When rhombohedral In$_2$Al$_2$P$_3$As (R3m) is calculated with r²SCAN, the formation energy is -0.5 eV per atom.
We ran HSE06 on Na2SrI4 (C2/m) (remark: doubtful: it includes the strain energy of another functional's geometry) and found that its formation energy is -1.7 eV per atom.
We ran PET-OMat-S (machine-learned potential) on Ta3WN4 (P-6m2) and found that its formation energy is -1.0 eV per atom.
When tetragonal La$_2$SrIn (P4/mmm) is calculated with HSE06, the formation energy is -0.2 eV per atom.